Computed values

Compound & Symmetry & Method & Remark & Heat of formation [eV/atom] \\
\hline
PtNi3Si8 & R-3m & PBEsol & doubtful: it includes the strain energy of another functional's geometry & -0.43 \\
ordered AgTa$_{0.5}$Nb$_{0.5}$O$_{3}$ & R3, No. 146 & LDA & doubtful: it includes the strain energy of another functional's geometry & -2.27 \\
Al2AsSb & P-4m2 & SevenNet-l3i5 (machine-learned potential) & - & -0.30 \\
PbZnS$_{2}$ & P$\bar{6}$m2, No. 187 & MACE-MPA-0 (machine-learned potential) & doubtful: it includes the strain energy of another functional's geometry & -0.43 \\